First-principles data

Calculations on interstitial Mo in 1T-hafnium(IV) sulfide with r2SCAN+rVV10 with HSE06 band edges (remark: a lower state may be missing) yield a ZPL of the conduction-band-to-defect transition (initial charge state +3) of 1.05 eV, a reorganisation energy λ for electron capture by a centre of charge +3 of 0.32 eV, an average phonon energy for electron capture in charge state +3 of 22 meV, a Huang–Rhys factor (lower bound) for electron capture in the +3 charge state of 14.9, a classical energy barrier to non-radiative electron capture by the defect in charge state +3 of 0.40 eV and an emission linewidth at 300 K for electron capture by the +3 charge state of 0.31 eV.
Calculations on Ge(OH)3–OGe(OH)3 + H3O⁺(aq) (Ge–O acid hydrolysis, GeO2 cluster model) (associative pathway, 3 additional explicit waters, etchant concentration 1 mol/L) with ωB97M-V/C-PCM//B3LYP-D4 (remark: this method missed its lab check; probably too high, as the hydronium must stay beside the bond) yield a maximum Gibbs energy rise from the reactants or any minimum to a later transition state at 25 °C of 66.8 kJ mol⁻¹ and a log10 of the Eyring rate constant per bond (s⁻¹) at 25 °C and 1 M etchant of 1.1.
Calculations on the reaction Mo(C2H5)F2* → Mo(C2H5)F* + F* on Mo(110) with rev-vdW-DF2 (remark: the saddle has no imaginary mode on a rigid slab) yield a stretched Mo-F bond length in the TS geometry (bond breaking) of 2.58 angstrom, a net Bader charge on the adsorbate in the activated complex of -0.89 e and a ΔE_ZPE‡ for the forward reaction of -0.03 eV.
Calculations on a Sb-for-Ga substitution in alpha-gallium sesquioxide (in the q = +2 charge state) with HSE06 yield a radial distance R of the 3 nearest O atoms from Sb of 1.94 angstrom, a radial force constant k_r between Sb and each of its 3 nearest O neighbours of 15.4 eV/Å², an interatomic distance r between Sb and its 4th–6th closest O atoms of 2.01 angstrom and a radial spring constant between antimony and the 4th to 6th closest oxygen atoms of 9.7 eV/Å².